| compound | space group | theory | result |
|---|---|---|---|
| TiMoN2O2 | C2/m | GGA-PBEsol | shear modulus (Hill average) 66.50 GPa; Young's modulus (Hill average) 178.2 GPa; Poisson's ratio (Hill average) 0.339; longitudinal speed of sound in a polycrystal 7.755 km/s; transverse speed of sound in a polycrystal 3.823 km/s |
| ordered Hf0.5Zr0.5Si0.25Ge0.75O4 | P-4m2 | SevenNet-0 (machine-learned potential) | shear modulus (Hill average) 81.61 GPa; Young's modulus (Hill average) 214.9 GPa; highest zone-centre vibration of the computed cell 942.1 cm⁻¹; energy of mixing from HfZrSi2O8 and HfZrGe2O8 in the I-4m2 structure 5.823 meV/atom |
| CoNi3Ge2Si2 | Pm | SevenNet-l3i5 (machine-learned potential) | shear modulus (Hill average) 46.54 GPa; Young's modulus (Hill average) 127.6 GPa |
| CuAl2SiN4 | P-6m2 | PET-MAD-S 1.6 (machine-learned potential) | shear modulus (Hill average) 88.39 GPa; Young's modulus (Hill average) 232.1 GPa; elastic constant C11 375.1 GPa; elastic constant C12 256.0 GPa; elastic constant C13 101.3 GPa; elastic constant C33 274.6 GPa |
| cerium nickel gallium arsenide CeNi2GaAs | I4mm | MACE-MPA-0 (machine-learned potential) | shear modulus (Hill average) 33.60 GPa; Young's modulus (Hill average) 90.43 GPa; elastic constant C11 147.0 GPa; elastic constant C12 59.84 GPa; elastic constant C13 80.99 GPa; elastic constant C33 142.4 GPa |
| ordered Sn0.5Si0.5C | P3m1 | PET-OMat-S (machine-learned potential) | shear modulus (Hill average) 116.3 GPa; Young's modulus (Hill average) 279.6 GPa; elastic constant C11 317.2 GPa; elastic constant C12 83.18 GPa; elastic constant C13 57.59 GPa; elastic constant C33 381.2 GPa |
| HfZrCN | P4/mmm | SevenNet-0 (machine-learned potential) | shear modulus (Hill average) 128.0 GPa; Young's modulus (Hill average) 328.2 GPa; elastic constant C11 409.9 GPa; elastic constant C12 206.6 GPa; elastic constant C13 131.4 GPa; elastic constant C33 506.1 GPa |
| hafnium tungsten nitride HfWN2 | P-6m2 | PET-OMat-S (machine-learned potential) | shear modulus (Hill average) 190.0 GPa; Young's modulus (Hill average) 472.2 GPa; elastic constant C11 560.3 GPa; elastic constant C12 146.5 GPa; elastic constant C13 184.9 GPa; elastic constant C33 608.5 GPa |
| ordered Sn0.3Ge0.3Si0.4 | R3m | GFN1-xTB (tight binding) | shear modulus (Hill average) 25.54 GPa; Young's modulus (Hill average) 67.80 GPa; elastic constant C11 95.78 GPa; elastic constant C12 47.03 GPa; elastic constant C13 46.11 GPa; elastic constant C33 123.0 GPa |
| ordered Hf0.75Zr0.25SiC2 | Cm | PET-MAD-S 1.6 (machine-learned potential) | shear modulus (Hill average) 58.84 GPa; Young's modulus (Hill average) 158.7 GPa; highest zone-centre vibration of the computed cell 867.4 cm⁻¹; energy of mixing from HfSiC2 and ZrSiC2 in the Cm structure -4.079 meV/atom; Poisson's ratio (Hill average) 0.349; longitudinal speed of sound in a polycrystal 6.091 km/s |
| Co9Cu intermetallic | Amm2 | EAM (force field) | shear modulus (Hill average) 66.01 GPa; Young's modulus (Hill average) 176.7 GPa; Poisson's ratio (Hill average) 0.338; longitudinal speed of sound in a polycrystal 5.535 km/s; transverse speed of sound in a polycrystal 2.737 km/s; elastic Debye temperature 408.9 K |
| ordered Mg0.5Hg0.25Zn0.25Se | Cm | SevenNet-l3i5+D3(BJ) (machine-learned potential) | shear modulus (Hill average) 14.43 GPa; Young's modulus (Hill average) 39.50 GPa |
| ordered In0.5Ga0.5P0.25Sb0.75 | Cm | MACE-MPA-0 (machine-learned potential) | shear modulus (Hill average) 21.79 GPa; Young's modulus (Hill average) 56.49 GPa; highest zone-centre vibration of the computed cell 295.2 cm⁻¹; energy of mixing from In4PSb3 and Ga4PSb3 in the Cm structure 15.23 meV/atom |
| ZrSn3O8 | R-3 | PET-OMAD-S (machine-learned potential) | shear modulus (Hill average) 94.43 GPa; Young's modulus (Hill average) 246.8 GPa; Poisson's ratio (Hill average) 0.307; longitudinal speed of sound in a polycrystal 6.924 km/s; transverse speed of sound in a polycrystal 3.655 km/s; elastic Debye temperature 542.7 K |
| ordered HfSi0.5Ge0.5O4 | Immm | SevenNet-l3i5 (machine-learned potential) | shear modulus (Hill average) 115.6 GPa; Young's modulus (Hill average) 296.1 GPa; highest zone-centre vibration of the computed cell 780.3 cm⁻¹; energy of mixing from HfGeO4 and HfSiO4 in the Cmmm structure -0.890 meV/atom; Poisson's ratio (Hill average) 0.281; longitudinal speed of sound in a polycrystal 7.096 km/s |
| HfTa2Si9C12 | P31m | PET-OMat-S (machine-learned potential) | shear modulus (Hill average) 78.96 GPa; Young's modulus (Hill average) 208.1 GPa; highest zone-centre vibration of the computed cell 825.5 cm⁻¹; energy of mixing from TaSi3C4 and HfSi3C4 in the P3m1 structure -6.078 meV/atom |